Simulation summary

1. ordered ZnGe0.5Si0.5N2 (I-4, #82): hybrid DFT (HSE06) calculated smallest direct band-gap energy E_g,dir 3.99 eV
2. orthorhombic germanium(II) selenide: the study of doping limits (r2SCAN+rVV10, against HSE06's band edges) n-type dopability limit below the conduction-band minimum (CBM) 0.45 eV
3. ZrOSe(0 0 1) slab (P4/nmm, #129): r2SCAN+rVV10 ionization potential 6.51 eV
4. WC-type zirconium monotelluride(0001) slab: DFT (r2SCAN) work function 4.62 eV